At the DFT (r2SCAN) level, monoclinic ordered Ba₀.₅Sr₀.₅AgAuSnSe₄ in P2, no. 3 shows a m_e* of 0.34 m_e.

At the MACE-MPA-0 (machine-learned potential) level, orthorhombic PbTe₂ in Pnnm, no. 58 shows a volume of 40.0 Å^3/atom.

At the DFT (r2SCAN) level, the tetragonal PtLaBN (100) surface in P4/nmm, no. 129 (d_slab = 7.6 Å) shows a mean density of states in a window of roughly ±0.2 eV centred on E_F of 0.463 states/eV per atom.

According to DFT (r2SCAN), a substitutional Pt impurity at the Ir site in tetragonal Ir₂NbTiY in I4̄m2, no. 119 (substituted fraction x = 1/10) has a mean density of states in a window of roughly ±0.4 eV centred on E_F of 0.637 states/eV per atom.

At the r²SCAN+rVV10 level, monoclinic Mo₃Se₂S₂Te₂ in Cm, no. 8 shows a hole conductivity effective mass (directional harmonic mean) of 0.995 m_e, an isotropic shear modulus μ (Hill approximation) of 33.25 GPa, a Young's modulus E in the Hill approximation of 80.97 GPa, a ΔH_mix relative to Mo₃S₄Te₂ (Cm) and Mo₃Se₄Te₂ (Cm) of 7.316 meV atom⁻¹ and a ν_H of 0.217.

According to DFT-LDA, a neutral H interstitial in orthorhombic Al₂InN₃ in Imm2, no. 44 (supercell size: 54 atoms) has a calculated largest gap near E_F of 1.715 eV and a calculated HOMO-LUMO energy gap ΔE_HL of 0.000 eV.

At the PET-OMat-S (machine-learned potential) level, the (110) surface of V5RhPt4 in P4/mmm (3.8 Å film) shows an E_surf of 2.48 J/m².

At the DFT (r2SCAN) level, the orthorhombic In₂AuPt₂La₃Mg (010) surface in Amm2, no. 38 (d_slab = 13.2 Å) shows a mean NN distance of 2.886 Å, a slab thickness between the outermost nuclei of 11.95 Å and a shortest nearest-neighbor distance of 2.720 Å.

According to rVV10, a substitutional Sn impurity at the Sb site in cubic BiZr₆Sb in Pm3̄, no. 200 (substituted fraction x = 1/8) has a mean density of states in a window of roughly ±0.4 eV centred on E_F of 1.333 states/eV per atom.

According to WC, a substitutional Mg impurity at the Ag site (4-fold site) in orthorhombic Al₄ZnAg₃Sr₂ in C222, no. 21 (substituted fraction x = 1/9) (remark: doubtful: it includes the strain energy of another functional's geometry) has a ΔE_sub of 0.45 eV.

At the MACE-MPA-0+D3(BJ) (machine-learned potential) level, triclinic Cd₁₂Be₃As₂Se₁₃ in P1, no. 1 (two dopants in close proximity) shows a pair binding energy (negative = bound) of 0.267 eV.

At the hybrid DFT (HSE06) level, Sn substituting for Ga in Sr4GaSi3 in Pmm2 (1 in 4) (remark: doubtful: the average over energy may be far from the value at the Fermi level itself, and can even change the other way) shows a mean density of states in a window of roughly ±0.4 eV centred on E_F of 0.244 states/eV per atom.